When the (10-10) surface of rhombohedral PdNi in R-3m (4.7 Å film) is calculated with PBE, the magnetic moment is 0.54 μB per atom.
We ran PBE on the (110) surface of zinc-blende mercury selenide (20.0 Å film) and found that its average nearest-neighbor distance is 2.674 Å, its z_max − z_min of the slab's atomic positions is 18.13 Å and its minimum atomic pair distance r_min is 2.639 Å.